{"compound": "α-cristobalite SiO2(101) with 4.9 single silanols per nm²", "system": "reaction O-Zr(C5H5)(NMe2)2* + O3 → O-Zr(NMe2)2(C5H5O3)* (oxidant's insertion; following O-H* + ZrCp(NMe2)3 → O-Zr(C5H5)(NMe2)2* + HNMe2; the grafted Zr is bonded to one O of the surface), 1.63 nm² cell", "method": "HSE06-D3(BJ)//r2SCAN+rVV10", "remark": "not checked against measurements; an electron probably moves on adsorption; the surface has already gained unpaired spins", "pre-reaction adsorption energy, negative when bound [eV]": -0.77}